DFT results

## a Ge dangling bond (backed by three Ge) near the interface of GeO2 on Ge(001), 0.9 Å into the Ge from interface 1, total charge 0, reaction: Ge-H → bare Ge + H on a nearby anion
r2SCAN + transition-state theory with a kT/h prefactor results
remark: one path at one site in one model; not checked against measurements
log10 of the forward rate constant (s⁻¹) from the ZPE-corrected barrier at 125 °C: 6.2
log10 of the forward rate constant (s⁻¹) from the ZPE-corrected barrier at 400 °C: 9.2

## regular Si–O bond, near-interface, SiO<sub>2</sub> on Si<sub>0.75</sub>Ge<sub>0.25</sub>(001), strained to Si, 0.8 Å into the amorphous SiO2 from interface 1, total charge 0, reaction: Si-O + H2O → Si-OH + H-O
r2SCAN+rVV10 + transition-state theory with a kT/h prefactor results
remark: one path at one site in one model; the bonds that change differ from those named; not checked against measurements
log10 of the forward rate constant (s⁻¹) from the ZPE-corrected barrier at 125 °C: -12.4
log10 of the forward rate constant (s⁻¹) from the ZPE-corrected barrier at 400 °C: -1.8
zero-point-corrected log10 of the reverse reaction rate in s⁻¹ at 125 °C: 7.1
zero-point-corrected log10 of the reverse reaction rate in s⁻¹ at 400 °C: 9.7

## V_O defect in the interface region of a-HfO<sub>2</sub> on a-SiO<sub>2</sub>, interface model 2, 1.0 Å into the amorphous HfO2 from interface 1, total charge +2, reaction: H in the O vacancy + H on a nearby anion → the vacancy + H2
HISS + transition-state theory with a kT/h prefactor results
remark: one path at one site in one model; the reactants have a lower arrangement; not checked against measurements
log10 of the forward rate constant (s⁻¹) from the ZPE-corrected barrier at 125 °C: 2.8
log10 of the forward rate constant (s⁻¹) from the ZPE-corrected barrier at 400 °C: 7.2

## Si DB backed by three C atoms near the interface of SiO<sub>2</sub> with the polar faces of 4H-SiC, interface model 3, 0.6 Å into the 4H-SiC from interface 1, the Si face, (0001), of 4H-SiC against SiO2, total charge 0, reaction: Si-H → bare Si + H on a nearby anion
HISS + transition-state theory with a kT/h prefactor results
remark: one path at one site in one model; the same calculation in HSE06 missed its lab check
log10 of the forward rate constant (s⁻¹) from the ZPE-corrected barrier at 125 °C: -30.9
log10 of the forward rate constant (s⁻¹) from the ZPE-corrected barrier at 400 °C: -12.8

## regular Si-Si bond near the SiO<sub>2</sub>/Si(001) interface (model 3), 1.6 Å into the Si from interface 1, total charge 0, reaction: Si-Si + H2S → Si-SH + H-Si
HSE06 + transition-state theory with a kT/h prefactor results
remark: one path at one site in one model; an end point may not be fully relaxed; more than one step, with one saddle converged; not checked against measurements
log10 of the forward rate constant (s⁻¹) from the ZPE-corrected barrier at 125 °C: -13.6
log10 of the forward rate constant (s⁻¹) from the ZPE-corrected barrier at 400 °C: -2.5